Simulation summary

Q: What does hybrid DFT (HSE06) give for the vacancy-beryllium pair (v_B–Be_B) in h-BN (at the measured lattice, charge -1, spin 1/2, about C1 symmetry, nucleus: N with 3 B at 1.43 to 1.45 Å, 2.36 Å from the atom with the most spin)?
A: The ¹⁴N isotropic hyperfine coupling constant is 14.1 MHz, the axial part b of the ¹⁴N hyperfine interaction (A∥ = a_iso + 2b) is 2.74 MHz, the ¹⁴N nuclear quadrupole coupling constant is 0.36 MHz, the quadrupolar asymmetry parameter ηQ is 0.85, the net spin within the atom's Voronoi cell is 0.043 electrons and the site-projected net spin of s character (PAW sphere) is 0.005 electrons.

Task: estimate the hybrid DFT (HSE06) result for Ca on Al's site next to Zn on Al's site in wurtzite AlN (space group P63mc) (charge 0, spin 1, about C1 symmetry, nucleus: N with 2 Al at 1.86 Å, 1 Zn at 2.04 Å and 1 Ca at 2.20 Å, 3.8 Å from the atom with the most spin).
Answer: ¹⁴N isotropic hyperfine coupling constant 10.8 MHz, axial part b of the ¹⁴N hyperfine interaction (A∥ = a_iso + 2b) 17.0 MHz, ¹⁴N nuclear quadrupole coupling constant 5.41 MHz, quadrupolar asymmetry parameter ηQ 0.06, net spin within the atom's Voronoi cell 0.729 electrons and site-projected net spin of s character (PAW sphere) 0.017 electrons